Compound  Space group  System  Theory  Result
tetragonal Pd$_4$Se(001)  P-42$_1$c, no. 114  11.3 Å film  r²SCAN  average distance from each atom to its closest neighbor 2.457 Å; z$_{max}$ − z$_{min}$ of the slab's atomic positions 9.857 Å; shortest interatomic distance 2.424 Å
graphite (C)  P63/mmc  sheet, 3 layers  rVV10  average distance from each atom to its closest neighbor 1.426 Å; out-of-plane distance between the outermost atoms 6.801 Å; mean interlayer distance 3.401 Å
TiNbSi4  P21/m  (010) surface, 7.1 Å film  GGA-PBEsol  average distance from each atom to its closest neighbor 2.465 Å; z$_{max}$ − z$_{min}$ of the slab's atomic positions 5.589 Å; shortest interatomic distance 2.379 Å
PtGe$_2$  -  (100)-cut slab, about 12 Å thick, with Al for the outermost Ge  GGA-PBE  average distance from each atom to its closest neighbor 2.478 Å; out-of-plane distance between the outermost atoms 10.73 Å; substituent–host NN distance in the slab 2.445 Å